{"compound": "Mn2VSi", "space_group": "Fm-3m", "method": "r²SCAN", "modulus of rigidity [GPa]": 144, "modulus of elasticity in tension [GPa]": 363}
{"compound": "RbPbBiF6", "space_group": "I4mm", "method": "HSEsol", "calculated minimum direct band gap [eV]": 5.20, "density ρ [g/cm3]": 6.59, "energy above the lowest-energy combination of other phases [meV/atom]": 33}